DFT results

compound; symmetry; system; functional; remark; result
anticotunnite Mg2Si; -; -; HSE06; -; density of electronic states g(E) within roughly 0.4 eV on either side of the Fermi level 0.129 states/eV per atom
intermetallic IrSn; R-3m; -; WC; doubtful: it includes the strain energy of another functional's geometry; ΔE (vs. Cmcm phase) 301.1 meV atom⁻¹
intermetallic Ir4Ni3Ga; I4/mmm; -; PBEsol; -; formation energy 0.0 eV atom⁻¹
As2 S1 Sc3; P-3m1; -; PBEsol; without LO-TO splitting; highest-frequency Γ mode without LO–TO splitting 304 1/cm
lead tungsten oxide Pb3WO6; Fm-3m; 1.5 GPa; PBEsol; -; mean atomic volume 15 Å^3/atom
ordered MgZr0.5Ti0.5O3; R3; +2% isotropic strain within the (11-20) plane; rigid-ion Morse (force field); -; mean atomic volume 11 Å^3/atom
intermetallic MnPt3Ni12; P4/mmm; -; r²SCAN+rVV10; -; mean atomic volume 12 Å^3/atom
Ba2 F1 O3 Tl1; P4/nmm; -; HSE06; -; formation energy -2.3 eV atom⁻¹
Ga3 Sb1 Se4 Te2; Cm; -0.8% uniaxial deformation along [100]; PET-MAD-S 1.6 (machine-learned potential); -; mean atomic volume 30 Å^3/atom
intermetallic TaIr; Pmma; -; HSE06; -; density of electronic states g(E) within roughly 0.4 eV on either side of the Fermi level 0.596 states/eV per atom
intermetallic LaAuCuGa2; P4/nmm; -0.5% isotropic strain within the (001) plane; PBEsol; -; computed energy gap 0.0 eV
C7H5Br2NO2; P-1; +1.5% uniaxial deformation along [001]; r²SCAN+D3(BJ); doubtful; conduction-band effective mass 5.88 m0
barium tantalum oxide Ba2TaO4; I4/mmm; -; MACE-MPA-0 (machine-learned potential); -; formation energy -2.9 eV atom⁻¹
sodium chloride NaCl3; R-3m; uniaxial strain ∥ [1-100]: +1%, transverse dimensions constant; DSH; -; computed direct band gap 5.558 eV
indium gallium aluminum antimonide InGaAlSb3; Cm; -; evGW0@r²SCAN; doubtful: the k-mesh, or the interpolation on it, may be too coarse; computed energy gap 1.2 eV
iron cobalt nickel boride Fe2CoNiB4; Amm2; -1% isotropic strain within the (010) plane; PBEsol; -; magnetic moment 0.2 μB/atom
ordered Hf0.5Ti0.5MoN; Pm; -; r2SCAN; -; density of electronic states g(E) within roughly 0.2 eV on either side of the Fermi level 0.425 states/eV per atom
Hf2 O5 Pr2 S2; I4/mmm; -; PBEsol; -; formation energy -3.2 eV atom⁻¹
Co1 O1 P1; P213; -; PET-OMAD-S (machine-learned potential); -; "longitudinal wave velocity of the polycrystalline aggregate 7.596 km s⁻¹; transverse sound velocity v_t of the polycrystalline aggregate 4.262 km s⁻¹; Debye characteristic temperature from elastic data 651.7 K"
C14H8Se2; P21/c; -; mBEEF; doubtful; m_h* (harmonic average over directions) 3.404 m0
Ag2 Co2 O6 Te1; C2/m; -; HSE06; -; computed energy gap 2.1 eV
ordered In0.5Al0.5Sb; R3m; -1% isotropic strain within the (0001) plane; PBEsol; -; "m_h* (harmonic average over directions) 0.080 m0; E_strain 2.046 meV atom⁻¹; average in-plane stress (σ_xx + σ_yy)/2 (tensile > 0) -1.038 GPa"
lithium cadmium phosphide Li4CdP2; R-3m; -; MACE-MPA-0 (machine-learned potential); -; formation energy -0.5 eV atom⁻¹
C1 Mo1 N1 Ta1; P3m1; -; r²SCAN-L; -; density of electronic states g(E) within roughly 0.2 eV on either side of the Fermi level 0.277 states/eV per atom